Calculated properties

r²SCAN+rVV10 run on TlPb2Cl5 (P21/c) finished: E_form = -1.42 eV atom⁻¹
r²SCAN+rVV10 run on rhombohedral In2Mg2CsCl7 (R32, rhombohedral) finished: E_form = -1.75 eV atom⁻¹